Calculated properties

- (0001) surface of β-Si$_{3}$N$_{4}$ bearing 6.0 NH$_{2}$ and 6.0 NH per square nanometer, band of the N-H stretch of hydrogen-bonded NH2 bonded to Hf and Si (the lower in wavenumber of 2 such; one mode per cell) at the reacting site before the step N-H* + N-Hf(NH2)3* → (N)2Hf(NH2)2* + NH3 (earlier: HfCl4 binds at N-H and loses Cl as HCl, then NH3 replaces the grafted group's Cl with NH2, releasing HCl (three times)), 1.5 nm² cell: r²SCAN+rVV10 (remark: not checked against measurements) IR intensity per cell from the dynamic dipole normal to the surface 16 km/mol
- clean Si(001)-(2×1) surface, band of the antisymmetric Ge-H stretch of GeH2 bonded to Ge and Si (one mode per cell) at the reacting site after the step Ge2H6(g) → Ge2H5* + H* (at neighbouring atoms of two dimers in one row (bare Si and bare Si)), 2.4 nm² cell: rev-vdW-DF2 (remark: not checked against measurements; the product may have lower forms) IR intensity per cell from the dynamic dipole normal to the surface 4.9 km/mol
- H-terminated Si$_{0.5}$Ge$_{0.5}$(100)-(2×1) (one H per dimer atom), band of the bend of GeH bonded to three Si (2 modes per cell), 1.2 nm² cell: r²SCAN+rVV10 (remark: not checked against measurements; one random arrangement of the alloy) IR intensity per cell from the dynamic dipole normal to the surface 0.2 km/mol
- hydroxylated α-cristobalite SiO$_{2}$(101) (single silanols, 4.9 OH/nm²), band of the bend of OH bonded to Si (mixed with the Si-O stretch of OH bonded to Si; motion of the slab's own bonds; the 3rd highest in wavenumber of 3 such; one mode per cell) at the reacting site before the step B-O-H* + HfCl4 → B-O-HfCl3* + HCl (earlier: BCl3 binds at O-H and loses Cl as HCl, then H2O replaces the grafted group's Cl with OH, releasing HCl (twice)), 1.6 nm² cell: DFT (PBEsol) (remark: not checked against measurements; rough, from few k-points) IR intensity per cell summed over both in-plane directions 180 km/mol
- bare AlN(10$\bar{1}$0), band of the antisymmetric Al-N stretch of N bonded to three Al and Si (mixed with the Si-C stretch of CH3 bonded to Al and Si; the lower in wavenumber of 2 such; one mode per cell) at the reacting site after the step SiMe3(NMe2) → SiMe3* + NMe2*, 0.9 nm² cell: r²SCAN+rVV10 (remark: not checked against measurements; the product may have lower forms) IR intensity per cell from the dynamic dipole normal to the surface 2.2 km/mol
- pristine Rh(111), band of the skeletal bend at Ni bonded to three C and three Rh (mixed with the skeletal bend at C bonded to Ni and O; Rh-C stretch of C bonded to Ni, O and Rh; one mode per cell) at the reacting site after the step Ni(CO)4 → Ni(CO)3* + CO*, 1.0 nm² cell: DFT (PBEsol) (remark: not checked against measurements; the product may have lower forms) IR intensity per cell from the dynamic dipole normal to the surface 0.0 km/mol
- pristine Ir(111), band of the antisymmetric C-H stretch of CH2 bonded to C and Zn (mixed with the antisymmetric C-H stretch of CH3 bonded to C; one mode per cell) at the reacting site after the step ZnEt2 → ZnEt* + Et*, 1.0 nm² cell: DFT (PBEsol) (remark: not checked against measurements; the product may have lower forms) IR intensity per cell from the dynamic dipole normal to the surface 0.0 km/mol
- clean Si0.25Ge0.75(001)-2×1, band of the bend of SiH bonded to two Ge and Si (2 modes per cell) at the reacting site after the step AsH3(g) → AsH2* + H* (at the two atoms of one dimer (bare Si and bare Si)), 2.5 nm² cell: r²SCAN+rVV10 (remark: not checked against measurements; the product may have lower forms) IR intensity per cell from the dynamic dipole normal to the surface 0.2 km/mol
- bare Mo(110), band of the B-Cl stretch of Cl bonded to B and two Mo (mixed with the Mo-B stretch of B bonded to two Cl and three Mo; B-Cl stretch of Cl bonded to B and Mo; one mode per cell) at the reacting site after the step BCl3 → BCl2* + Cl*, 1.1 nm² cell: r²SCAN+rVV10 (remark: not checked against measurements; the product may have lower forms) IR intensity per cell from the dynamic dipole normal to the surface 0.3 km/mol
- bare GaN(10$\bar{1}$0), band of the rock of CH3 bonded to N (the 3rd highest in wavenumber of 3 such; one mode per cell) at the reacting site after the step Hf(NMe2)4 → Hf(NMe2)3* + NMe2*, 1.0 nm² cell: DFT (PBEsol) (remark: not checked against measurements; the product may have lower forms; rough, from few k-points) IR intensity per cell summed over both in-plane directions 1.3 km/mol
- bare Ru(0001), band of the symmetric C-H stretch of CH3 bonded to O (one mode per cell) at the reacting site before the step OMe* + H* → MeOH (earlier: MeOH dissociates at a bond to H), 1.0 nm² cell: r²SCAN+rVV10 (remark: not checked against measurements) IR intensity per cell from the dynamic dipole normal to the surface 23 km/mol
- bare monoclinic HfO2(-111), band of the antisymmetric C-H stretch of CH3 bonded to N (the 3rd highest in wavenumber of 3 such; 2 modes per cell) at the reacting site after the step SiMe2(NMe2)2 → SiMe2(NMe2)* + NMe2*, 1.3 nm² cell: rev-vdW-DF2 (remark: not checked against measurements; the product may have lower forms) IR intensity per cell from the dynamic dipole normal to the surface 30 km/mol
- bare InP(110), band of the In-Cl stretch of Cl bonded to In (one mode per cell) at the reacting site after the step HfCl4 → HfCl3* + Cl*, 1.5 nm² cell: rev-vdW-DF2 (remark: not checked against measurements; the product may have lower forms) IR intensity per cell from the dynamic dipole normal to the surface 3.9 km/mol
- OH-terminated amorphous InGaZnO$_{4}$ (6.9 OH nm⁻²), band of the bend of OH bonded to two Zn (one mode per cell) at the reacting site before the step O-H* + WF6 → O-WF5* + HF, 1.2 nm² cell: r²SCAN+rVV10 (remark: not checked against measurements; one small patch, and a learned potential made the glass) IR intensity per cell from the dynamic dipole normal to the surface 1.8 km/mol
- hydroxylated hexagonal La$_{2}$O$_{3}$(0001) at a coverage of 10.0 OH per nm², band of the bend of OH bonded to three La (the higher in wavenumber of 2 such; 6 modes per cell) at the reacting site after the step O-H* + MoO2Cl2 → O-MoO2Cl* + HCl, 1.2 nm² cell: rev-vdW-DF2 (remark: not checked against measurements; one of several forms of this termination; the product may have lower forms) IR intensity per cell from the dynamic dipole normal to the surface 6.7 km/mol
- hydroxylated α-Al$_{2}$O$_{3}$(0001) surface with 15.3 bridging OH groups per nm², band of the wag of CH2 bonded to C and Zn (mixed with the rock of CH3 bonded to C; one mode per cell) at the reacting site after the step O-SiMe3* + ZnEt2 → O-ZnEt* + SiMe3Et (earlier: SiMe3(NMe2) binds at O-H and loses NMe2 as HNMe2), 1.4 nm² cell: DFT (PBEsol) (remark: not checked against measurements; another conformer than in r2SCAN+rVV10; the product may have lower forms; rough, from few k-points) IR intensity per cell summed over both in-plane directions 0.1 km/mol
- pristine W(110), band of the umbrella of CH3 bonded to N (mixed with the antisymmetric deformation of CH3 bonded to Si and W; 2 modes per cell) at the reacting site after the step SiMe3(NMe2) → SiMe3* + NMe2*, 1.1 nm² cell: rev-vdW-DF2 (remark: not checked against measurements; the product may have lower forms) IR intensity per cell from the dynamic dipole normal to the surface 0.5 km/mol
- otherwise Cl-covered Ge(001)-2×1, band of the umbrella of SiH3 bonded to Ge (one mode per cell) at the reacting site after the step SiH4(g) → SiH3* + H* (at the two atoms of one dimer (bare Ge and bare Ge)), 2.6 nm² cell: DFT (PBEsol) (remark: not checked against measurements; the product may have lower forms; rough, from few k-points) IR intensity per cell summed over both in-plane directions 160 km/mol